DFT results

* LaB3O6 (P21, monoclinic): PBE volumetric mass density 4.88 g/cm³, atomisation energy per atom 6.91 eV atom⁻¹; vs measured: LaB3O6 (C2/c): density 4.2 g/cm³ (single crystal, X-ray density, X-ray diffraction)
* NaCrTcO4 (Cm, monoclinic): r2SCAN+U volumetric mass density 4.63 g/cm³, energy relative to competing phases 24 meV atom⁻¹
* YFe2Ni3 (Cmmm, orthorhombic): r²SCAN volumetric mass density 7.42 g/cm³, energy relative to competing phases 30 meV atom⁻¹, atomisation energy per atom 4.78 eV atom⁻¹, electronic density of states at the Fermi level N(EF) 0.69 per eV per atom
* K3CuF6 (Fm-3m, cubic): r²SCAN volumetric mass density 3.02 g/cm³, energy relative to competing phases 21 meV atom⁻¹, atomisation energy per atom 3.72 eV atom⁻¹